First-principles data

r2SCAN+rVV10 predicts that CoNb4PtW2 (R-3m, No. 166) has a DOS within ~0.2 eV of EF of 0.822 states/eV per atom, a degree of spin polarisation around EF of -6.38 % and a largest atomic spin magnetic moment of 1.724 μB.